With r2SCAN+rVV10, we obtain for H₂ on α-cristobalite SiO₂(101) with 4.9 Si-CH₃/nm² (undissociated, 0.61 molecules/nm²) a q_ads (Bader, net) of 0.00 e and an adsorption-induced vacuum level shift of 0.01 eV.
With r2SCAN with semicore states, we obtain for a Ga atom (bonded to 4 O at 1.80 to 1.86 Å) in amorphous multicomponent oxide with In, Ga and Zn cations in a mole ratio of 1:3:2 (defect-free, melt-quenched sample 2) (remark: such values missed their lab check; a learned potential made the glass) a ⁷¹Ga quadrupolar coupling constant C_Q of -14.8 MHz.
Calculations on substitutional zinc on the cadmium site in hexagonal CdSe (optimal growth conditions for doping, Zn at -0.2 eV and Cd at 0 eV on a chemical-potential scale where the pure elements are 0) with r2SCAN+rVV10 with HSE06 band edges (remark: not checked against measurements) yield a defect formation energy of the +2 charge state for EF at the valence band edge of 1.02 eV, a defect formation energy of the 0 charge state for EF at the valence band edge of 0.10 eV and a defect formation energy with EF halfway between the VBM and CBM of 0.10 eV.
Calculations on missing O atom with H added, near the boundary of amorphous SiO₂ on amorphous InGaZnO₄ (6.3 Å from interface 2 on the amorphous InGaZnO₄ side) with HISS (remark: one site in one model; the glass itself may hold the carrier; the passivant doesn't stay bonded at the defect; an unsure charge correction; the same calculation in HSE06 missed its lab check) yield a thermodynamic transition level ε(+3/+1) relative to the valence band maximum of amorphous InGaZnO₄ of 3.50 eV.
Calculations on a carbon-site vacancy next to substitutional magnesium on the silicon site in 4H-SiC (C on h and Si on k, m = 1 μB at charge -1, m = 0 μB at charge -2, q = -1 in a metastable configuration) with DD-r2SCAN yield a mass-weighted displacement ΔQ between charge states -1 and -2 of 1.29 amu^½ Å and a maximum ionic displacement between the -1 and -2 charge states of 0.14 Å.
Calculations on lithium diffusing interstitially in diamond-cubic Ge (Fd3̄m) (path: the lowest for long-range travel, charge +1) with GGA-PBEsol yield a diffusion barrier of 0.45 eV.
With r2SCAN molecular dynamics, we obtain for one impact of a neutral 25 eV Ar atom on bare Si0.5Ge0.5(100), with buckled dimers (p(2×2)) (incident along the normal, on a line that passes 0.68 Å from Ge 4.4 Å below the top and 1.25 Å from Si 5.8 Å below the top, slab at 0 K, depths below the host's highest atom, negative above it) (remark: the slab is thin for this impact; one trajectory, not a mean) a depth of the incident particle at 38.1 fs of 1.76 Å, a depth of the incident particle at 45.3 fs of 2.38 Å, a depth of the incident particle at 54.7 fs of 2.94 Å, a depth of the incident particle at 94 fs of 2.35 Å, a depth of the incident particle at 215.2 fs of 1.13 Å and a depth of the incident particle at 359.2 fs of -0.45 Å.
Calculations on the reaction Si-N + H2O → Si-OH + H-N of one molecule with one Si-N bond in a-SiCN:H with 39 at.% H (modeled as Si₃₆N₂₂C₂₈H₅₄) (attack at Si 4-fold coordinated by N, leaving N 3-fold coordinated by Si at 112° and 127° to the reacting bond, one 1.79 Å bond chosen for low product energy) with rev-vdW-DF2 on r2SCAN+rVV10 geometries (remark: the same calculation in r2SCAN+rVV10 missed its lab check on reaction energies; the glass is a bond-switching model) yield an overall reaction energy from the free gas molecule and guest-free glass to the product (negative if downhill) of -1.43 eV.